{"compound": "NaBaSF", "space_group": "P4/nmm", "system": "+2.4% uniaxial strain along [001]", "method": "MACE-MPA-0 (machine-learned potential)", "energy relative to the unstrained cell [meV/atom]": 2.018, "uniaxial stress, positive in tension [GPa]": 1.185}
{"compound": "CdSnZn2Te4", "space_group": "C2/m", "system": "+3% biaxial strain in the (010) plane", "method": "PET-OMat-S (machine-learned potential)", "energy relative to the unstrained cell [meV/atom]": 9.946, "mean in-plane stress, positive in tension [GPa]": 1.841}
{"compound": "Ca4AsSbO", "space_group": "I4mm", "system": "+1.6% equibiaxial strain in (100), other strain components zero", "method": "LDA", "energy relative to the unstrained cell [meV/atom]": 4.977, "mean in-plane stress, positive in tension [GPa]": 2.091}
{"compound": "ordered In0.5Ga0.5As0.75Sb0.25", "space_group": "P3m1", "system": "(0001)-plane biaxial strain: +1%", "method": "rev-vdW-DF2", "energy relative to the unstrained cell [meV/atom]": 1.776, "mean in-plane stress, positive in tension [GPa]": 1.043}